{"compound": "TiVMoN3", "space_group": "P3m1, No. 156", "system": "external pressure of 4.5 GPa", "method": "r²SCAN", "average DOS within approximately ±0.2 eV of the Fermi level [states/eV per atom]": 0.495}